Calculated properties

When Al3NbMo4 (space group P4/mmm, No. 123) (-0.5% biaxial strain in the (100) plane) is calculated with PET-OMat-S (machine-learned potential), the strain energy is 0.998 meV atom⁻¹ and the mean in-plane stress (negative in compression) is -1.982 GPa.

We ran PBEsol+DMFT on NbPdSi (space group Pnma) (-1% uniaxial strain along [100]) and found that its largest paramagnetic-state d-shell local moment at long times is 0.129 μ_B, its instantaneous d-shell moment (maximum over sites) is 1.746 μ_B and its QP mass enhancement is 1.102.